## ordered Ca$_{3}$Sn$_{0.5}$Ge$_{0.5}$O (space group Fm-3m, cubic)
LDA (VWN) results
remark: doubtful: it includes the strain energy of another functional's geometry
enthalpy of mixing ΔH$_{mix}$ from the Pm-3m end members Ca$_{3}$SnO and Ca$_{3}$GeO: 4.768 meV/atom

## Ca9Sn2GeO3 (space group P-3m1)
DFT-PBE results
enthalpy of mixing ΔH$_{mix}$ from the Pm-3m end members Ca$_{3}$SnO and Ca$_{3}$GeO: 2.679 meV/atom